Calculated properties

compound & symmetry & system & method & remark & result \\
\hline
S$_{4}$V$_{3}$ & #12 & (1 1 0) slab, 15.3 Å thick & r2SCAN & not the ground state; doubtful & density of states within about 0.2 eV of the Fermi level 0.316 states/eV per atom; spin polarisation near the Fermi level 73.21 %; largest spin moment on one atom 1.999 μB \\
AuClRb$_{2}$ & #166 & (10$\bar{1}$0) slab, 5.4 Å thick & HSE06 & - & calculated smallest direct gap 3.347 eV \\